Compound	Space group	Theory	Result
Pt7Sb	Fm-3m	r2SCAN meta-GGA	absorption cross section per unit volume of a small sphere in water from 400 to 700 nm 14 μm²/μm³; absorption cross section per unit volume of a small sphere in water from 700 to 1350 nm 3.5 μm²/μm³
Mg2Ni3In2	R3m	r2SCAN meta-GGA	volume 16.1 Å³ per atom
RbTlRuBr6	P312	r2SCAN+rVV10	energy separation ΔE to the next valence band 0.00 eV
K3Cu3P2	R-3m	r2SCAN shifted to the HSE06 gap	long-wavelength refractive index 2.60; high-frequency relative permittivity 6.78; refractive index at 589 nm 3.33; birefringence in the long-wavelength limit 0.248; Δn at 589 nm 0.899; direct absorption edge (α = 1 μm⁻¹) 2.10 eV